a collision-limit estimate on PBE0-D3(BJ) predicts that the gas-phase reaction Cr(vtms)(CO)5 → Cr(CO)5 + SiMe3(vinyl) (vtms: vinyltrimethylsilane) (remark: not checked against measurements) has a log10 of an upper bound on the high-pressure rate constant in s⁻¹ (200 °C) of 7.1, a log10 of an upper bound on the high-pressure rate constant in s⁻¹ (300 °C) of 9.4 and a log10 of an upper bound on the high-pressure rate constant in s⁻¹ (400 °C) of 10.9.

transition-state theory on HSE06-D3(BJ)//r2SCAN+rVV10 predicts that the reaction Hf(NMe2)4 → HfC8H24N4(H)* (in which the surface's O-H bond parts, with what it took from the surface in brackets; Hf(NMe2)4 = tetrakis(dimethylamido)hafnium) at a full inhibitor layer of pivalic acid (bound by tBuCOOH + OH* → C5H9O2* + H2O; 3.3 per nm²) on amorphous HfO2 with 6.7 OH/nm² (in-plane cell area 1.19 nm², pressure of the gas 10 Pa) (remark: not checked against measurements; a product has no bond to the surface, and might desorb; an unconfirmed saddle; one patch of a glass that a learned potential made; the product can fall back, so it assumes a further step that takes 1 s; with estimated vibrations) has a log10 of the net rate per site in s⁻¹, ignoring competing reactions (150 °C) of -30.2, a log10 of the net rate per site in s⁻¹, ignoring competing reactions (250 °C) of -28.4 and a log10 of the net rate per site in s⁻¹, ignoring competing reactions (350 °C) of -27.2.

transition-state theory on rev-vdW-DF2//r2SCAN+rVV10 predicts that Mo(CO)6 adsorbed on a full inhibitor layer of methanethiol (bound by MeSH → CH3S* + ½ H2; 7.8 per nm²) on clean molybdenum (110) surface (in-plane cell area 1.54 nm², pressure of the gas 10 Pa) (remark: not checked against measurements; with estimated vibrations) has a log10 of the equilibrium fractional coverage by the intact molecule, ignoring reactions (250 °C) of -9.7.

rev-vdW-DF2//r2SCAN+rVV10 predicts that the reaction O-[C4H12NSi]* + RuCp2 → O-Ru(C5H5)* + [C4H12NSi]C5H5 (RuCp2 = bis(cyclopentadienyl)ruthenium) at a full inhibitor layer of bis(dimethylamino)dimethylsilane (bound by SiMe2(NMe2)2 + H* → SiC4H12N* + C2H7N; 2.1 per nm²) on amorphous SiO2 with 4.1 OH/nm² (1.45 nm² supercell) (remark: not checked against measurements; one patch of a glass that a learned potential made; the slab has a lower form) has a reaction energy (from the separated reactants to the adsorbed products) of 3.05 eV and a reaction energy (from the separated reactants to the separated products) of 3.46 eV.

r2SCAN predicts that a Zn atom (bonded to 5 O; to 4 O without the defect; 3.69 Å from the defect) at an O vacancy (charge 0; the missing O was bonded to 1 In, 1 Ga and 2 Zn; nearest metals Zn at 1.7 Å, Zn at 1.7 Å, Ga at 1.7 Å, In at 2.4 Å and In at 3.4 Å) in amorphous InGaZnO4 cooled from the melt at 270 K/ps (remark: such values missed their lab check; a learned potential made the glass; includes a lasting rearrangement of the glass) has a quadrupole coupling C_Q of ⁶⁷Zn of -34.9 MHz and a field-gradient asymmetry η of 0.83.

HSE06 gives the vacancy-H pair (V_Al–H_i) in α-Al2O3 (R-3c, no. 167) (charge -1, spin 1/2, about C1 symmetry, nucleus: H with 1 O at 0.98 Å, part of the defect, 2.49 Å from the atom with the most spin) a principal ¹H hyperfine value (smallest in size) of -4.79 MHz, a principal ¹H hyperfine value (middle in size) of -5.43 MHz and a principal ¹H hyperfine value (largest in size) of 9.68 MHz.

B2GP-PLYP-D3(BJ)//ωB97X-D3(BJ) predicts that the gas-phase reaction e + PHCl2 → PCl2 + H⁺ + 2e (remark: not checked against measurements) has a thermochemical threshold energy at 0 K of 16.53 eV.

r2SCAN gives Mn-doped Σ11 (113)[1-10] symmetric tilt grain boundary in fcc Ir (area per solute atom of 0.86 nm²) (remark: not checked against measurements) a free-surface segregation energy from a substitutional site in bulk Ir (negative if bound) (solute left where the cleavage finds it) of -0.42 eV.

TASK gives O-deficient site (V_O) with added H close to the a-Al2O3/a-InGaZnO4 interface (2.5 Å into the a-InGaZnO4 from interface 2) (remark: one site in one model; the glass itself may hold the carrier; the passivant doesn't stay bonded at the defect; includes a wider rearrangement of the stack; its depth differs with its charge; the same calculation in HSE06 missed its lab check) a transition level above valence band of amorphous InGaZnO4 (+3/+1) of 2.10 eV.

HSE06-D3(BJ)//r2SCAN+rVV10 gives the etch step (*Si)(*SiH)SiH2 + H(g) → (*SiH)SiH3 + *Si• (H• breaking the Si-Si back bond; once the site has reacted with 1 H2) on Si(110), with one H on each top Si atom (1.25 nm² cell) (remark: its k-points omit Γ, so the gap may be too wide) a calculated gap of the thin slab with its surface states (before the step) of 2.51 eV, a highest occupied level of the slab (before the step, relative to vacuum) of -5.56 eV, a lowest unoccupied level of the slab (before the step, relative to vacuum) of -3.05 eV and a calculated gap of the thin slab with its surface states (with the products adsorbed) of 1.51 eV.

PBEsol on HSE06 geometries gives Cr incorporated on the Si sublattice (Cr_Si) in 4H-SiC (P63mc, no. 186) (4H polytype, charge 0, spin 1, on the quasi-cubic site of Si, about C3v symmetry, nucleus: Si with 4 C at 1.88 to 1.90 Å, 3.12 Å from the atom with the most spin, mean of 3 alike) a net spin on the atom (in its Voronoi cell) of 0.011 electrons.

LAK on r2SCAN geometries predicts that a Ga atom (neighbours O at 1.85, 1.90 and 1.92 Å; H at 1.57 Å; nearest metal Ga at 2.94 Å; 1.57 Å from the defect) at an O vacancy holding one H (charge 0; as H on metal; the missing O was bonded to 1 Ga and 3 Zn; nearest metals Ga at 1.9 Å, Zn at 2.4 Å, Zn at 2.6 Å, Ga at 2.8 Å and Zn at 2.9 Å) in amorphous ternary oxide containing gallium and zinc in a mole ratio of 1 to 1 (remark: not checked against measurements; a learned potential made the glass; the isotropic part lacks core polarization; this form is never the stable one in HSE06) has an isotropic ⁶⁹Ga hyperfine coupling of 54.9 MHz, a principal ⁶⁹Ga hyperfine value (smallest in size) of 51.0 MHz, a principal ⁶⁹Ga hyperfine value (middle in size) of 51.3 MHz and a principal ⁶⁹Ga hyperfine value (largest in size) of 62.4 MHz.

ωB97M-V//ωB97X-D3(BJ) predicts that gaseous CCl2CH (remark: not checked against measurements) has an adiabatic ionization energy (the cation is rearranged) of 8.32 eV.

r2SCAN-D4//ωB97X-D3(BJ) gives the gas-phase ion-pair formation e⁻ + Si(vinyl)F2 → SiF2⁻ + C2H3⁺ + e⁻ (remark: not checked against measurements) a thermochemical threshold energy at 0 K of 10.49 eV.

PBEsol (partly with r2SCAN force constants) + T-matrix and Boltzmann transport gives Y incorporated on the Si sublattice (Y_Si) in β-Si3N4 (P63/m, no. 176) (charge state -1, free-carrier scattering neglected, directionally averaged) (remark: the same calculation in r2SCAN missed its lab check on dopants that give free carriers; the defect's scattering is probably a little low; this method makes the pure crystal's conductivity far too high) a lattice thermal conductivity at 300 K (1e17 defects/cm³) of 162 W/(m K), a lattice thermal conductivity at 300 K (1e18 defects/cm³) of 153 W/(m K), a lattice thermal conductivity at 300 K (1e19 defects/cm³) of 112 W/(m K) and a lattice thermal conductivity at 300 K (1e20 defects/cm³) of 47.5 W/(m K).

r2SCAN predicts that B in an interstitial position (B_i) in Cu (Fm-3m, no. 225) (most stable position, B coordination: 6 Cu) has a shortest B-Cu distance of 1.95 Å and a distance of B from the nearest ideal Cu site of 1.79 Å.

RPBE predicts that normal In-O bond near the interface of a-HfO2 on a-InGaZn4O7 (0.7 Å into the amorphous InGaZn4O7 from interface 2, total charge 0, reaction: among the atoms of In-O + H2O, a step that breaks Zn-O, O-Hf, Hf-O, Hf-O and O-H and forms In-O, Zn-O, Hf-O and O-H) (remark: one path at one site in one model; not checked against measurements) has an energy of the initial state relative to the neutral site alone and H2O in the gas of 0.70 eV and an energy of the final state relative to the neutral site alone and H2O in the gas of 0.59 eV.

B2GP-PLYP-D3(BJ)//ωB97X-D3(BJ) gives the gas-phase dissociative ionization e⁻ + ZnEt2(NMe3) → ZnEt(NMe3)⁺ + C2H5 + 2 e⁻ (remark: not checked against measurements) a thermochemical threshold energy at 0 K of 7.40 eV.

r2SCAN predicts that vacant N site near the boundary between Al2O3 and GaN(0001) (1.5 Å into the GaN from interface 1, the Ga face, (0001), of GaN against Al2O3, total charge +2, reaction: H in the N vacancy → the vacancy + H on a nearby anion) (remark: one path at one site in one model; only H's modes are counted; not checked against measurements) has a zero-point correction to the forward barrier (with hydrogen) of -0.032 eV, a zero-point correction to the forward barrier (with deuterium) of -0.023 eV, a zero-point correction to the reverse barrier (with hydrogen) of -0.190 eV, a zero-point correction to the reverse barrier (with deuterium) of -0.134 eV, a zero-point correction to the reaction energy (with hydrogen) of 0.158 eV and a zero-point correction to the reaction energy (with deuterium) of 0.112 eV.

rev-vdW-DF2 predicts that CH3CC on O/Ru(0001) at an O precoverage of 9.8 atoms/nm² (surface cell area 1.02 nm²) has a shortest bond from adsorbate C to surface Ru of 1.94 Å, a longest C-C bond length within the adsorbate of 1.48 Å and a C-H bond length within the adsorbate of 1.10 Å.

HISS predicts that the N self-interstitial (N_i) in wurtzite GaN (total spin moment of 1 μB in the +2 charge state and 2 μB in the +1 charge state) (remark: such values missed their lab check) has an emission width at 0 K (electron capture at charge +2) of 0.56 eV.

harmonic transition-state theory on rev-vdW-DF2 predicts that the bond scission of adsorbed Ru(CH3)Cl3 that gives RuCl3* and CH3* on the Al-terminated (100) surface of RuAl (remark: this method missed its lab check on barriers; a bond is so stretched that an adsorbate may be little more than its pieces; further bonds break past the saddle) has a log10 of the backward rate constant in s⁻¹ (300 °C, per site at unit coverages) of 3.5.

transition-state theory on rev-vdW-DF2//r2SCAN+rVV10 gives tetrakis(dimethylamido)zirconium adsorbed on a full inhibitor layer of (dimethylamino)trimethylsilane (bound by SiMe3(NMe2) → SiC5H14N* + ½ H2; 2.0 per nm²), less one molecule per cell, on clean tungsten (110) surface (in-plane cell area 1.48 nm², pressure of the gas 10 Pa) (remark: not checked against measurements; with estimated vibrations) a log10 of the equilibrium fractional coverage by the intact molecule, ignoring reactions (250 °C) of -1.9.

transition-state theory on CCSD(T)//ωB97M-V predicts that the gas-phase reaction HfCpEt3 → HfCpHEt2 + C2H4 (remark: not checked against measurements; the saddle lies below the separated products) has a log10 of the high-pressure rate constant in s⁻¹ (200 °C) of -0.9, a log10 of the high-pressure rate constant in s⁻¹ (300 °C) of 1.4 and a log10 of the high-pressure rate constant in s⁻¹ (400 °C) of 3.0.